Computed values

## Zn2HfSnO6 in R3, Ga substituting for Zn (site 1 of 2), 1 in 8
DFT-PBEsol results
calculated widest gap near the Fermi level: 2.391 eV
calculated gap between filled and empty levels: 0.000 eV